DFT results

We ran r²SCAN+rVV10 on single Cu atom on freestanding 1H-phase MoS$_2$ monolayer with both S atoms removed from each of two neighbouring columns (remark: this method missed its lab check) and found that its relative energy of the permeation transition state (reference: isolated atom) is -2.01 eV, its E$_{TS}$ for penetration vs. bulk Cu is 2.12 eV and its energy change from an adatom on the pristine sheet to the transition state for crossing the sheet is -0.23 eV. When isolated Pb atom on a suspended pristine 1T-HfS$_2$ monolayer is calculated with rev-vdW-DF2 on r²SCAN+rVV10 geometries (remark: the same calculation in r2SCAN+rVV10 missed its lab check; may not be converged), the relative energy of the permeation transition state (reference: isolated atom) is 2.55 eV. We ran HSE06+rVV10 on r²SCAN+rVV10 geometries on one Re atom on free-standing monolayer h-BN with a four-atom hole (one B and its three neighbours) (remark: the same calculation in r2SCAN+rVV10 missed its lab check; the path didn't fully converge; a second code binds it more weakly) and found that its relative energy of the permeation transition state (reference: isolated atom) is -3.68 eV. We ran rev-vdW-DF2 on r²SCAN+rVV10 geometries on one Nb atom on free-standing pristine monolayer GaSe (remark: the same calculation in r2SCAN+rVV10 missed its lab check; the top is a crossing of two electronic states; the highest hop lies on one face, not in the crossing) and found that its relative energy of the permeation transition state (reference: isolated atom) is -1.74 eV. We ran RPBE on rev-vdW-DF2 geometries on single Ca atom on freestanding 1H-TaS$_2$ monolayer with an S divacancy formed by removing the top and bottom S atoms of one column (remark: the same calculation in r2SCAN+rVV10 missed its lab check) and found that its relative energy of the permeation transition state (reference: isolated atom) is -0.65 eV and its energy change from an adatom on the pristine sheet to the transition state for crossing the sheet is 3.53 eV. When single W atom on freestanding monolayer 1H-MoS$_2$ with a top-and-bottom S pair both substituted by O is calculated with HSE06+rVV10 on r²SCAN+rVV10 geometries (remark: the same calculation in r2SCAN+rVV10 missed its lab check), the relative energy of the permeation transition state (reference: isolated atom) is -1.48 eV and the energy change from an adatom on the pristine sheet to the transition state for crossing the sheet is 0.36 eV. We ran HSE06+rVV10 on r²SCAN+rVV10 geometries on Ti adatom on freestanding O-doped divacancy graphene with 4 O atoms substituted at the vacancy edge (remark: the same calculation in r2SCAN+rVV10 missed its lab check) and found that its relative energy of the permeation transition state (reference: isolated atom) is -1.91 eV and its energy change from an adatom on the pristine sheet to the transition state for crossing the sheet is -0.57 eV. When one Hf atom on free-standing monolayer 1T-HfS2 with one S vacancy in the upper face is calculated with r²SCAN+rVV10 (remark: this method missed its lab check), the relative energy of the permeation transition state (reference: isolated atom) is -2.72 eV, the E$_{TS}$ for penetration vs. bulk Hf is 3.96 eV and the energy change from an adatom on the pristine sheet to the transition state for crossing the sheet is 2.05 eV. When single Ta atom on freestanding 1H-phase MoS$_2$ monolayer with both S atoms removed from each of two neighbouring columns is calculated with RPBE on r²SCAN+rVV10 geometries (remark: the same calculation in r2SCAN+rVV10 missed its lab check), the relative energy of the permeation transition state (reference: isolated atom) is -4.53 eV and the energy change from an adatom on the pristine sheet to the transition state for crossing the sheet is -2.22 eV. When single Mo atom on Se-deficient freestanding monolayer 1H-WSe$_2$, one Se atom removed from the top surface is calculated with rev-vdW-DF2 on r²SCAN+rVV10 geometries (remark: the same calculation in r2SCAN+rVV10 missed its lab check; the top is a crossing of two electronic states), the relative energy of the permeation transition state (reference: isolated atom) is -0.57 eV and the energy change from an adatom on the pristine sheet to the transition state for crossing the sheet is 0.26 eV. We ran HSE06+rVV10 on r²SCAN+rVV10 geometries on one Nb atom on free-standing monolayer 1H-MoS2 with O in place of one S of the upper face (remark: the same calculation in r2SCAN+rVV10 missed its lab check) and found that its relative energy of the permeation transition state (reference: isolated atom) is -1.28 eV and its energy change from an adatom on the pristine sheet to the transition state for crossing the sheet is 1.41 eV. When single Bi atom on Se-deficient freestanding monolayer 1H-MoSe$_2$, one Se atom removed from the top surface is calculated with HSE06+rVV10 on r²SCAN+rVV10 geometries (remark: the same calculation in r2SCAN+rVV10 missed its lab check; the saddle is unconfirmed), the relative energy of the permeation transition state (reference: isolated atom) is 3.07 eV and the energy change from an adatom on the pristine sheet to the transition state for crossing the sheet is 3.46 eV. When one Mo atom on free-standing monolayer 1H-MoSe2 with a vacancy of one Mo and three of its Se neighbours (cut from the upper face) is calculated with rev-vdW-DF2 on r²SCAN+rVV10 geometries (remark: the same calculation in r2SCAN+rVV10 missed its lab check; a lower path may be missing), the relative energy of the permeation transition state (reference: isolated atom) is -6.13 eV and the energy change from an adatom on the pristine sheet to the transition state for crossing the sheet is -5.02 eV. When one Y atom on free-standing monolayer 1T-PtSe2 with one Pt vacancy is calculated with HSE06+rVV10 on r²SCAN+rVV10 geometries (remark: the same calculation in r2SCAN+rVV10 missed its lab check; may not be converged; the atom pulls one of the sheet's from its place), the relative energy of the permeation transition state (reference: isolated atom) is -5.49 eV and the energy change from an adatom on the pristine sheet to the transition state for crossing the sheet is -0.74 eV. When isolated Ga atom on a suspended pristine 1T-ZrS$_2$ monolayer is calculated with HSE06+rVV10 on r²SCAN+rVV10 geometries (remark: the same calculation in r2SCAN+rVV10 missed its lab check; may not be converged), the relative energy of the permeation transition state (reference: isolated atom) is 1.97 eV. We ran RPBE on r²SCAN+rVV10 geometries on single Mo atom on a suspended 1T-PtSe$_2$ monolayer containing a single Pt vacancy (remark: the same calculation in r2SCAN+rVV10 missed its lab check) and found that its relative energy of the permeation transition state (reference: isolated atom) is -2.44 eV and its energy change from an adatom on the pristine sheet to the transition state for crossing the sheet is -1.28 eV.